Calculated properties

InGaZnO4 in the amorphous state, Ga atom (neighbours O at 1.83, 1.85, 1.88 and 1.90 Å; nearest metal In at 3.02 Å; 4.47 Å from the defect) at an O vacancy (charge +1; the missing O was bonded to 2 In and 2 Ga; nearest metals In at 2.0 Å, Ga at 2.1 Å, Ga at 2.3 Å, In at 2.6 Å and Zn at 2.9 Å); r2SCAN meta-GGA (remark: a learned potential made the glass; it may ionize in a larger cell; this form is never the stable one in HSE06); integrated s spin density within the atom's PAW sphere 0.009 electrons; p-electron spin moment of the atom within its PAW sphere 0.007 electrons; local d spin magnetization in the PAW sphere 0.002 electrons